compound & space group & case & theory & remark & result \\
\hline
tetragonal Ti-Al compound TiAl$_{3}$ & I4/mmm & dissolved Na, rich limits set by the pure elements or spontaneous vacancies, ignoring other compounds & optB86b-vdW on r²SCAN geometries & the same calculation in r2SCAN missed its lab check; this route is in doubt & equilibrium activation energy of diffusion by Al vacancies, from its most stable site (Ti-rich) 2.75 eV; equilibrium activation energy of diffusion by Al vacancies, from its most stable site (Al-rich) 4.65 eV \\
CuAl2 & I4/mcm & dissolved Mo, rich limits set by the pure elements or spontaneous vacancies, ignoring other compounds & r2SCAN & this method missed its lab check & equilibrium activation energy of diffusion by Al vacancies, from its most stable site (Cu-rich) 2.05 eV; equilibrium activation energy of diffusion by Al vacancies, from its most stable site (Al-rich) 2.28 eV \\
cubic Al-Sc compound Al$_{3}$Sc & Pm$\bar{3}$m & dissolved Ta, rich limits set by the pure elements or spontaneous vacancies, ignoring other compounds & r2SCAN & this method missed its lab check; this route is in doubt & equilibrium activation energy of diffusion by Al vacancies, from its most stable site (Al-rich) 5.09 eV; equilibrium activation energy of diffusion by Al vacancies, from its most stable site (Sc-rich) 2.31 eV \\
cubic Ni-Al compound NiAl & Pm$\bar{3}$m & dissolved Mn, rich limits set by the pure elements or spontaneous vacancies, ignoring other compounds & r2SCAN & this method missed its lab check & equilibrium activation energy of diffusion by Al vacancies, from its most stable site (Ni-rich) 3.09 eV; equilibrium activation energy of diffusion by Al vacancies, from its most stable site (Al-rich) 4.51 eV \\